Calculated properties

Crystal  Case  Functional  Remark  top-interface electron barrier change from the unmodified interface [eV]
a shorted capacitor of wurtzite Al0.67Sc0.33N (0001) between Mo(110) electrodes  8 cation planes thick, ordered alloy with zigzag chains of the rarer cation, bcc Mo strained to fit the film, abrupt single-domain model, with W in place of the metal of the electrode's first plane at its top interface, polarized toward the top interface  LDA on r²SCAN+rVV10 geometries  not checked against measurements  0.06
ferroelectric Pca2_1 Hf₀.₅Zr₀.₅O₂(001) film sandwiched between Ti-terminated TiN(111) electrodes under short-circuit conditions  8 cation planes thick, ordered alloy, rock-salt TiN strained to the film, abrupt single-domain model, polarization relative to cubic fluorite, Pt in place of the metal of the electrode's first plane at the top interface, polarized away from the top interface  TASK on r²SCAN+rVV10 geometries  not checked against measurements; an electrode reconstructed; the film became distorted at an interface; the reference film became distorted at an interface  1.88